wurtzite AlN in P6_3mc, Fe_Al, charge -1, spin 2, about Cs symmetry, nucleus: N with 3 Al at 1.84 to 1.85 Å and 1 Fe at 2.04 Å, 2.04 Å from the atom with the most spin, mean of 2 alike | r2SCAN on HSE06 geometries | e²Qq/h (¹⁴N): -0.17 MHz | atomic spin population (Voronoi partitioning): 0.080 electrons
wurtzite GaN in P63mc, As on N's site next to Li on Ga's site, charge -1, spin 1/2, about C3v symmetry, nucleus: N with 4 Ga at 1.94 to 1.96 Å, 3.46 Å from the atom with the most spin, mean of 3 alike | r2SCAN on HSE06 geometries | e²Qq/h (¹⁴N): 0.30 MHz | atomic spin population (Voronoi partitioning): 0.035 electrons
beta-N4Si3, Tc_Si, charge 0, spin 1/2, about Cs symmetry, nucleus: N with 2 Si at 1.70 to 1.71 Å and 1 Tc at 1.90 Å, 1.9 Å from the atom with the most spin, mean of 2 alike | r2SCAN on HSE06 geometries | e²Qq/h (¹⁴N): -1.45 MHz | atomic spin population (Voronoi partitioning): 0.097 electrons
zinc-blende BN, Si_B-V_N pair, charge -1, spin 1/2, about C1 symmetry, nucleus: N with 4 B at 1.55 to 1.58 Å, 1.55 Å from the atom with the most spin | HSE06 (remark: the sign means little, as η is near 1) | e²Qq/h (¹⁴N): -0.29 MHz | EFG asymmetry parameter η: 0.97